Computed values

crystal, symmetry, functional, direction-averaged hole mass m_h (harmonic mean) [mₑ]
Cd2SiGeP4, No. 82, MS1, 0.308
Mg2Zn8Se2Te3S5, No. 6, DFT (LDA), 0.285